Simulation summary

According to r2SCAN meta-GGA, Sc3PtGe3 (C2/m) has an electronic density of states at the Fermi level N(E_F) of 0.42 per eV per atom.
At the r2SCAN meta-GGA level, Nb₉Pt₄Ga (I4/mcm, no. 140) shows an electronic density of states at the Fermi level N(E_F) of 0.73 per eV per atom.
At the r2SCAN meta-GGA level, Rh₂Si (Pnma, no. 62) shows an electronic density of states at the Fermi level N(E_F) of 0.75 per eV per atom.
At the r2SCAN meta-GGA level, Zr₂PtAuAl₂ (P-6m2, no. 187) shows an electronic density of states at the Fermi level N(E_F) of 0.46 per eV per atom.
According to r2SCAN meta-GGA, CoZnSb (F-43m) has an electronic density of states at the Fermi level N(E_F) of 0.68 per eV per atom.
According to r2SCAN meta-GGA, Ni₉IrZn₂ (P4/mmm, no. 123) has an electronic density of states at the Fermi level N(E_F) of 0.78 per eV per atom.
According to r2SCAN meta-GGA, CaCoNiAs2 (I-4m2) has an electronic density of states at the Fermi level N(E_F) of 0.37 per eV per atom.
At the r2SCAN meta-GGA level, YPdSn₃ (I4mm, no. 107) shows an electronic density of states at the Fermi level N(E_F) of 0.27 per eV per atom.
At the r2SCAN+rVV10 level, Ba₂CuAuP₂ (P-6m2, no. 187) shows an electronic density of states at the Fermi level N(E_F) of 0.13 per eV per atom.
At the r2SCAN meta-GGA level, SrScZn2 (P4/mmm) shows an electronic density of states at the Fermi level N(E_F) of 0.73 per eV per atom.
At the r2SCAN meta-GGA level, Sr₃Ga₂Ge₂ (C2/m, no. 12) shows an electronic density of states at the Fermi level N(E_F) of 0.37 per eV per atom.
According to r2SCAN meta-GGA, LaCo4Cu (P-6m2) has an electronic density of states at the Fermi level N(E_F) of 0.73 per eV per atom.
At the r2SCAN meta-GGA level, Hf3Zn2 (P4/mmm) shows an electronic density of states at the Fermi level N(E_F) of 0.50 per eV per atom.
At the r2SCAN meta-GGA level, MgCo₄Al₈ (I4/mmm, no. 139) shows an electronic density of states at the Fermi level N(E_F) of 0.43 per eV per atom.
According to r2SCAN meta-GGA, HfNi₁₂Ga₃ (P4/mmm, no. 123) has an electronic density of states at the Fermi level N(E_F) of 0.56 per eV per atom.
According to r2SCAN meta-GGA, YTiP (P4/nmm, no. 129) has an electronic density of states at the Fermi level N(E_F) of 0.52 per eV per atom.
According to r2SCAN meta-GGA, LaMg₂GaSn (I4mm, no. 107) has an electronic density of states at the Fermi level N(E_F) of 0.61 per eV per atom.
According to r2SCAN meta-GGA, RhPdSb4 (P21/c) has an electronic density of states at the Fermi level N(E_F) of 0.48 per eV per atom.
At the r2SCAN meta-GGA level, ordered Hf₁.₅Ti₁.₅In (Immm, no. 71) shows an electronic density of states at the Fermi level N(E_F) of 0.78 per eV per atom.
According to r2SCAN meta-GGA, Ca3Cu4Ge4 (Immm) has an electronic density of states at the Fermi level N(E_F) of 0.38 per eV per atom.
According to r2SCAN meta-GGA, TiNb₃S₆ (P6₃22, no. 182) has an electronic density of states at the Fermi level N(E_F) of 0.033 per eV per atom.
At the r2SCAN meta-GGA level, LaRhGa₄ (Cmcm, no. 63) shows an electronic density of states at the Fermi level N(E_F) of 0.30 per eV per atom.
At the r2SCAN meta-GGA level, BaCu₄As₂ (R-3m, no. 166) shows an electronic density of states at the Fermi level N(E_F) of 0.22 per eV per atom.
At the r2SCAN meta-GGA level, Fe4Pt5Cu (P4/mmm) shows an electronic density of states at the Fermi level N(E_F) of 0.59 per eV per atom.
According to r2SCAN meta-GGA, ScHf6Zr (Amm2) has an electronic density of states at the Fermi level N(E_F) of 0.61 per eV per atom.
According to r2SCAN meta-GGA, BaScPt₂Zn (I-4m2, no. 119) has an electronic density of states at the Fermi level N(E_F) of 0.55 per eV per atom.
According to r2SCAN+rVV10, PtRh₃Se₈ (C2/m, no. 12) has an electronic density of states at the Fermi level N(E_F) of 0.45 per eV per atom.
According to r2SCAN meta-GGA, BaIr₂In₃ (Cmcm, no. 63) has an electronic density of states at the Fermi level N(E_F) of 0.45 per eV per atom.
At the r2SCAN meta-GGA level, Y₆Se₃S₂ (C2/m, no. 12) shows an electronic density of states at the Fermi level N(E_F) of 0.44 per eV per atom.
According to r2SCAN meta-GGA, CaAg₆In₆ (Immm, no. 71) has an electronic density of states at the Fermi level N(E_F) of 0.33 per eV per atom.
At the r2SCAN+rVV10 level, Y4PBr6 (Pbam) shows an electronic density of states at the Fermi level N(E_F) of 0.18 per eV per atom.
According to r2SCAN+U, Cu₂MnCr₃O₈ (R-3m, no. 166) has an electronic density of states at the Fermi level N(E_F) of 0.17 per eV per atom.